Crystal  System  Functional  Remark  Result
gaseous Si(NMe2)2(NEtMe)  name: bis(dimethylamido)(ethylmethylamido)silicon  ωB97M-V//ωB97X-D3(BJ)  -  silicon 3p content of the orbital containing the added electron in the relaxed negative ion 45 %; silicon 3s content of the orbital containing the added electron in the relaxed negative ion 21 %; nitrogen 2p content of the orbital containing the added electron in the relaxed negative ion 20 %; hydrogen 1s content of the orbital containing the added electron in the relaxed negative ion 5 %; carbon 2p content of the orbital containing the added electron in the relaxed negative ion 4 %; √⟨r²⟩ of the excess-electron orbital at the anion's equilibrium structure 2.0 Å
gaseous SiMe(OEt)2  name: diethoxo(methyl)silicon  ωB97M-V//ωB97X-D3(BJ)  -  silicon 3p content of the orbital containing the added electron in the relaxed negative ion 49 %; silicon 3s content of the orbital containing the added electron in the relaxed negative ion 24 %; carbon 2p content of the orbital containing the added electron in the relaxed negative ion 9 %; oxygen 2p content of the orbital containing the added electron in the relaxed negative ion 8 %; hydrogen 1s content of the orbital containing the added electron in the relaxed negative ion 4 %; √⟨r²⟩ of the excess-electron orbital at the anion's equilibrium structure 1.9 Å
gaseous SiH3(StBu)  name: (tert-butanethiolato)silane  ωB97M-V//ωB97X-D3(BJ)  the ion is at best metastable  silicon 3p content of the orbital containing the added electron in the relaxed negative ion 41 %; sulfur 3p content of the orbital containing the added electron in the relaxed negative ion 26 %; silicon 3s content of the orbital containing the added electron in the relaxed negative ion 14 %; hydrogen 1s content of the orbital containing the added electron in the relaxed negative ion 12 %; √⟨r²⟩ of the excess-electron orbital at the anion's equilibrium structure 2.3 Å
gaseous SiCl2  name: silicon dichloride  ωB97M-V//ωB97X-D3(BJ)  -  silicon 3p content of the orbital containing the added electron in the relaxed negative ion 84 %; chlorine 3p content of the orbital containing the added electron in the relaxed negative ion 13 %; √⟨r²⟩ of the excess-electron orbital at the anion's equilibrium structure 2.0 Å
gaseous Si2  name: disilicon  ωB97M-V//ωB97X-D3(BJ)  -  silicon 3p content of the orbital containing the added electron in the relaxed negative ion 98 %; √⟨r²⟩ of the excess-electron orbital at the anion's equilibrium structure 2.0 Å
gaseous SiPh  name: phenylsilicon  ωB97M-V//ωB97X-D3(BJ)  -  silicon 3p content of the orbital containing the added electron in the relaxed negative ion 79 %; carbon 2p content of the orbital containing the added electron in the relaxed negative ion 20 %; √⟨r²⟩ of the excess-electron orbital at the anion's equilibrium structure 2.4 Å
gaseous SiHMe  name: hydrido(methyl)silicon  ωB97M-V//ωB97X-D3(BJ)  -  silicon 3p content of the orbital containing the added electron in the relaxed negative ion 96 %; √⟨r²⟩ of the excess-electron orbital at the anion's equilibrium structure 2.1 Å
gaseous SiHF2I  name: difluoroiodosilane  ωB97M-V//ωB97X-D3(BJ)  -  silicon 3p content of the orbital containing the added electron in the relaxed negative ion 32 %; iodine 5p content of the orbital containing the added electron in the relaxed negative ion 27 %; silicon 3s content of the orbital containing the added electron in the relaxed negative ion 24 %; fluorine 2p content of the orbital containing the added electron in the relaxed negative ion 9 %; proportion of the additional electron's orbital in the relaxed negative ion not described by the free atoms' occupied shells 5 %; √⟨r²⟩ of the excess-electron orbital at the anion's equilibrium structure 2.1 Å
gaseous SiH2(OSiMe3)  name: dihydrido(trimethylsiloxo)silicon  ωB97M-V//ωB97X-D3(BJ)  -  silicon 3p content of the orbital containing the added electron in the relaxed negative ion 64 %; silicon 3s content of the orbital containing the added electron in the relaxed negative ion 20 %; hydrogen 1s content of the orbital containing the added electron in the relaxed negative ion 10 %; oxygen 2p content of the orbital containing the added electron in the relaxed negative ion 4 %; √⟨r²⟩ of the excess-electron orbital at the anion's equilibrium structure 1.8 Å
gaseous SiF2(NH2)  name: amidodifluorosilicon  ωB97M-V//ωB97X-D3(BJ)  -  silicon 3p content of the orbital containing the added electron in the relaxed negative ion 36 %; silicon 3s content of the orbital containing the added electron in the relaxed negative ion 36 %; fluorine 2p content of the orbital containing the added electron in the relaxed negative ion 11 %; nitrogen 2p content of the orbital containing the added electron in the relaxed negative ion 6 %; proportion of the additional electron's orbital in the relaxed negative ion not described by the free atoms' occupied shells 6 %; √⟨r²⟩ of the excess-electron orbital at the anion's equilibrium structure 1.7 Å
gaseous SiEt3  name: triethylsilicon  ωB97M-V//ωB97X-D3(BJ)  -  silicon 3p content of the orbital containing the added electron in the relaxed negative ion 60 %; silicon 3s content of the orbital containing the added electron in the relaxed negative ion 18 %; hydrogen 1s content of the orbital containing the added electron in the relaxed negative ion 9 %; carbon 2p content of the orbital containing the added electron in the relaxed negative ion 7 %; √⟨r²⟩ of the excess-electron orbital at the anion's equilibrium structure 2.0 Å
gaseous SiH3Br  name: bromosilane  ωB97M-V//ωB97X-D3(BJ)  the ion is at best metastable  silicon 3p content of the orbital containing the added electron in the relaxed negative ion 51 %; bromine 4p content of the orbital containing the added electron in the relaxed negative ion 24 %; silicon 3s content of the orbital containing the added electron in the relaxed negative ion 14 %; hydrogen 1s content of the orbital containing the added electron in the relaxed negative ion 8 %; √⟨r²⟩ of the excess-electron orbital at the anion's equilibrium structure 2.1 Å
gaseous SiCl(NMe2)2  name: chlorobis(dimethylamido)silicon  ωB97M-V//ωB97X-D3(BJ)  -  silicon 3p content of the orbital containing the added electron in the relaxed negative ion 34 %; nitrogen 2p content of the orbital containing the added electron in the relaxed negative ion 25 %; silicon 3s content of the orbital containing the added electron in the relaxed negative ion 22 %; chlorine 3p content of the orbital containing the added electron in the relaxed negative ion 7 %; hydrogen 1s content of the orbital containing the added electron in the relaxed negative ion 5 %; √⟨r²⟩ of the excess-electron orbital at the anion's equilibrium structure 2.0 Å
gaseous SiH(NHtBu)2  name: bis(tert-butylamido)hydridosilicon  ωB97M-V//ωB97X-D3(BJ)  -  silicon 3p content of the orbital containing the added electron in the relaxed negative ion 55 %; silicon 3s content of the orbital containing the added electron in the relaxed negative ion 20 %; nitrogen 2p content of the orbital containing the added electron in the relaxed negative ion 13 %; hydrogen 1s content of the orbital containing the added electron in the relaxed negative ion 4 %; √⟨r²⟩ of the excess-electron orbital at the anion's equilibrium structure 1.9 Å
gaseous SiH2(tBu)  name: (tert-butyl)dihydridosilicon  ωB97M-V//ωB97X-D3(BJ)  -  silicon 3p content of the orbital containing the added electron in the relaxed negative ion 71 %; silicon 3s content of the orbital containing the added electron in the relaxed negative ion 17 %; hydrogen 1s content of the orbital containing the added electron in the relaxed negative ion 6 %; carbon 2p content of the orbital containing the added electron in the relaxed negative ion 4 %; √⟨r²⟩ of the excess-electron orbital at the anion's equilibrium structure 1.9 Å
gaseous SiH2F2  name: difluorosilane  ωB97M-V//ωB97X-D3(BJ)  the ion is at best metastable  silicon 3p content of the orbital containing the added electron in the relaxed negative ion 60 %; silicon 3s content of the orbital containing the added electron in the relaxed negative ion 16 %; fluorine 2p content of the orbital containing the added electron in the relaxed negative ion 16 %; proportion of the additional electron's orbital in the relaxed negative ion not described by the free atoms' occupied shells 5 %; √⟨r²⟩ of the excess-electron orbital at the anion's equilibrium structure 1.8 Å
gaseous Bi(SiH3)3  name: tris(silyl)bismuth  ωB97M-V//ωB97X-D3(BJ)  -  silicon 3p content of the orbital containing the added electron in the relaxed negative ion 38 %; bismuth 6p content of the orbital containing the added electron in the relaxed negative ion 31 %; silicon 3s content of the orbital containing the added electron in the relaxed negative ion 14 %; hydrogen 1s content of the orbital containing the added electron in the relaxed negative ion 9 %; bismuth 6s content of the orbital containing the added electron in the relaxed negative ion 5 %; √⟨r²⟩ of the excess-electron orbital at the anion's equilibrium structure 2.8 Å
gaseous SiH2(OiPr)  name: dihydrido(isopropoxo)silicon  ωB97M-V//ωB97X-D3(BJ)  -  silicon 3p content of the orbital containing the added electron in the relaxed negative ion 66 %; silicon 3s content of the orbital containing the added electron in the relaxed negative ion 20 %; hydrogen 1s content of the orbital containing the added electron in the relaxed negative ion 9 %; √⟨r²⟩ of the excess-electron orbital at the anion's equilibrium structure 1.8 Å